DFT results

wurtzite AlN with Zn on 16.7% of the cation sites and Ti on 16.7% of the cation sites, (0001) film at -2% biaxial strain, one quasi-random Al32Zn8Ti8N48 cell by r2SCAN+rVV10 → effective CN of N 3.9, average bond distance of N to its bonded neighbors 1.895 Å
gas-phase reaction CuCp(NCMe) → CuCp + MeCN, NCMe: acetonitrile by CCSD(T)//PBE0-D3(BJ) → BDE_298 162.1 kJ mol⁻¹
interstitial O2 in amorphous In-Zn-O (In:Zn = 1:3), charge -2, as a peroxide ion, with O bonded to Zn at 2.00 Å, Zn at 2.17 Å, Zn at 2.21 Å, and O bonded to Zn at 2.15 Å, Zn at 2.15 Å, Zn at 2.35 Å by DFT (r2SCAN) (remark: a learned potential made the glass; in a larger cell the conduction band may take its electrons) → O–O bond length 1.506 Å, highest harmonic wavenumber of the defect with the host atoms frozen 841 cm⁻¹, average Bader effective charge of the O in question -0.72 e
O adsorbed on clean Ge(100)-p(2×2) with tilted dimers, 9.4 atoms/nm², reaction 1/2 O2(g) → O(surface), 1.28 nm² cell by RPBE//r2SCAN+rVV10 (remark: r2SCAN+rVV10 missed its lab check on metals; a rebuilt layer, which a real surface needn't reach) → cumulative average reaction energy up to this coverage, starting from zero -2.37 eV, average reaction energy from 6.2 per nm² to this coverage -2.37 eV
adsorbed tungsten cluster of 6 atoms on single-layer MoS2, lowest form found, unreacted with the surface by HSE06+D3(BJ)//r2SCAN+rVV10 (remark: the same calculation in r2SCAN+rVV10 missed its lab check; rests on an intact structure that is metastable against reacting with the surface) → binding energy per atom relative to isolated adatoms (positive = bound) 3.02 eV, average binding energy per atom of the supported cluster, free-atom reference (positive = bound) 5.08 eV, fragmentation energy into adsorbed clusters of 4 and 2 atoms 5.46 eV
a-Ga-Zn-O (cation ratio Ga:Zn = 2:1), Ga atom (bonded to 4 O; 2.70 Å from the defect) at interstitial H (charge -1; as a hydroxyl; nearest metals Ga at 2.4 Å, Zn at 2.4 Å, Ga at 2.7 Å, Ga at 2.9 Å and Ga at 2.9 Å) by DFT (r2SCAN) (remark: not checked against measurements; a learned potential made the glass; metals trap two of the electrons, and in HSE06 such forms are almost never as stable as charge +1; includes a lasting rearrangement of the glass; without the cell's charged background, about 0.2 eV higher per unit of positive charge; with the core hole its sign may differ) → initial-state chemical shift of the Ga 1s binding energy from its mean in the defect-free film -0.02 eV, initial-state contribution to the Ga 1s binding energy shift, referenced to the same atom with no defect present 0.12 eV
Mo3CoB3 (Cmcm), r2SCAN structure, axes a < b < c by r2SCAN + Boltzmann transport with a constant mean free path (remark: this method missed its lab check; a component's sign depends on the scattering that is assumed; the bands' parts of the mean Hall coefficient nearly cancel, so unequal scattering could change even its sign) → ordinary R_H at 295 K (H ∥ a, low-field limit, negative if electron-like) 0.969 ×10⁻¹⁰ m³/C, ordinary R_H at 295 K (H ∥ b, low-field limit, negative if electron-like) 0.296 ×10⁻¹⁰ m³/C, ordinary Hall coefficient R_0 in the low-field limit (T = 295 K, H ∥ c, negative for electrons) -2.70 ×10⁻¹⁰ m³/C, direction-averaged ordinary low-field Hall coefficient R_H at 295 K (negative for electrons) -0.477 ×10⁻¹⁰ m³/C
a rearranged form of bare monoclinic HfO2(001), after adsorbing 2.8 HCl per nm², 1.05 nm² cell by r2SCAN+rVV10 → q_O from Bader analysis before modification, averaged over surface O that will bond to 1 added H -1.28 e, mean Bader charge of surface O bonded to 1 added H, after modification -1.32 e, mean d(O–Hf) of intact back bonds, pre-modification, surface O receiving 1 added H 1.975 Å, d_bb(O–Hf), mean over intact back bonds, after modification, surface O bonded to 1 added H 2.128 Å
gaseous WMe6, name: hexamethyltungsten by ωB97X-D3(BJ) → min. W-C distance (centre to ligand) 2.132 Å, longest W–C distance from the central atom to a ligand 2.170 Å, smallest carbon–tungsten–carbon angle 77 °, largest C–W–C bond angle 136 °
gaseous CoCl2(NH2), name: amidodichlorocobalt by ωB97M-V//ωB97X-D3(BJ) → Co 3d AO contribution to the ionized MO (vertical ionization) 89 %, Co 4s AO contribution to the ionized MO (vertical ionization) 6 %, Cl 3p AO contribution to the ionized MO (vertical ionization) 5 %, r_rms of the orbital vacated on vertical ionisation 0.9 Å
amorphous InGaZnO4 of low density (4.75 g/cm³), O atom (bonded to 2 In and 1 Ga; 2.79 Å from the defect) at interstitial H (charge -1; as H on metal; nearest metals Ga at 1.6 Å, In at 2.3 Å, Zn at 2.7 Å, Ga at 3.0 Å and Ga at 3.0 Å) by LAK on r2SCAN geometries (remark: such values missed their lab check; a learned potential made the glass; usually not the lowest form at this charge; includes a lasting rearrangement of the glass) → ¹⁷O quadrupole coupling constant (C_Q) 4.64 MHz
alpha-quartz SiO2 (P3_221), defect pair of N on the O site and N on the O site, charge -1, spin 1/2, about C1 symmetry, nucleus: Si with 1 N at 1.63 Å and 3 O at 1.64 to 1.65 Å, 3.56 Å from the atom with the most spin by r2SCAN on HSE06 geometries (remark: HSE06, which gave the structure, may spread the hole too far; the isotropic part lacks core polarization) → isotropic part of the ²⁹Si hyperfine tensor 14.9 MHz, axial spin-dipolar term b of the ²⁹Si A-tensor (A∥ = a_iso + 2b) -2.08 MHz
wurtzite-structure AlN with 50% of its cation sites occupied by Y, stress-free, one quasi-random Al24Y24N48 cell, single domain by DFT (PBEsol) (remark: the same calculation in r2SCAN+rVV10 missed its lab check) → piezoelectric modulus d33 39.2 pm/V, piezoelectric modulus d31 -15.6 pm/V, piezoelectric modulus d15 -3.7 pm/V, thin-film piezoelectric coefficient d33,f along c, substrate-clamped 17.29 pm/V
4H-SiC (P6_3mc), Co interstitial, 4H polytype, charge 0, spin 1/2, about Cs symmetry, nucleus: Co with 4 C at 1.94 to 2.03 Å and 6 Si at 2.20 to 2.32 Å, part of the defect and with the most spin by PBEsol on HSE06 geometries (remark: not checked against measurements; this charge is never the stable one) → cobalt-59 electric quadrupole coupling constant eQV_zz/h 79.8 MHz
Ir(PF3)⁺ + PF3⁻ channel in the electron-impact ion-pair dissociation of gas-phase Ir(PF3)2 by PBE0-D3(BJ)//ωB97X-D3(BJ) (remark: not checked against measurements; includes a large, rough spin-orbit shift) → E_th (thermochemical, 0 K) 10.08 eV
gaseous PdF2 by PBE0-D3(BJ) (remark: spin-orbit coupling is treated only roughly; a ground state's spin is unsure) → E_BS − E_T (broken-symmetry singlet vs triplet) 10.8 kJ mol⁻¹
solid Mo(C8H12Ge)(CO)3 (C8H12Ge has SMILES [CH2-][Ge]([CH3])([CH3])[c]1cc[cH-]c1), molecular crystal, space group P-1, 4 formula units per primitive cell by rev-vdW-DF2 → density ρ 1.925 g/cm^3
InP, Sn on the P site by hybrid DFT (HSE06) (remark: not checked against measurements) → highest stable charge state 1 e, lower end of the stable charge-state range -1 e
polar o-ZrO2 with 6.25% of the cations replaced by Al and 1.56% of the O sites left vacant as compensation, (001) film at 0% biaxial strain, one quasi-random Zr30Al2O63 cell, uniform polarization reversal with oxygen crossing the cation planes, through Pbcm by DFT (r2SCAN) (remark: the same calculation in r2SCAN+rVV10 missed its lab check; real films switch at far lower fields) → E_c,int from the path's maximum slope, forward direction 17.2 MV/cm, intrinsic coercive field from the maximum slope of the switching path, backward 13.4 MV/cm
surface-hydroxylated α-Al2O3(0001) with bridge-bonded OH at an areal density of 15.3 nm⁻², band of the Al-O stretch of OH bonded to two Al (mixed with the bend of OH bonded to two Al; motion of the slab's own bonds; 5 modes per cell) at the reacting site before the step O-H* + O-HfCl3* → (O)2HfCl2* + HCl (earlier: HfCl4 binds at O-H and loses Cl as HCl), 1.4 nm² cell by DFT (PBEsol) → mean internuclear distance r of the bonds taking part in the stretch 1.813 Å
bare CoSi2(111), ending in a Si-Co-Si trilayer, Si atom (bonded to 3 C and N) of intact adsorbed SiMe3(NMe2), coverage 0.91 per nm² by RPBE ΔSCF on r2SCAN+rVV10 geometries (remark: not checked against measurements; the hole is probably overscreened in this small cell) → core-level Si 2p3/2 binding-energy shift (relative to Si bonded to N and 3 C in gaseous SiMe3(NMe2), after adding the adsorbate-free surface's work function) 0.51 eV
the reaction RuO(OH)* → RuO* + OH* on Ru(10-15) by harmonic transition-state theory on RPBE//rev-vdW-DF2 (remark: the barrier may be too low, as DFT didn't follow the whole path) → decadic logarithm of the forward rate coefficient in s⁻¹ at 200 °C 9.8, decadic logarithm of the forward rate coefficient in s⁻¹ at 300 °C 10.3, decadic logarithm of the forward rate coefficient in s⁻¹ at 400 °C 10.7, log10(k_rev/s⁻¹) at 300 °C, per site at unit coverages 5.5
the gas-phase reaction Al(iPr-amd)I2 → Al(CH3)I2 + CH3CH(CH3)NC(CH3)NCHCH3, iPr-amd: N,N'-diisopropylacetamidinate by RPBE//PBE0-D3(BJ) (remark: the same calculation in ωB97M-V missed its lab check on main-group barriers; a bond opens before this saddle, over an unknown barrier) → Eyring activation enthalpy at 298 K (single step) 257.6 kJ mol⁻¹
Ni2Al3 (P-3m1), (11-21) surface, outer planes as cut: Al/Al/Ni/Al at depths of 0.0/0.6/0.9/1.2 Å, axes: 4.0 × 4.0 × 4.9 Å by RPBE//rev-vdW-DF2 (remark: not checked against measurements) → workfunction 4.08 eV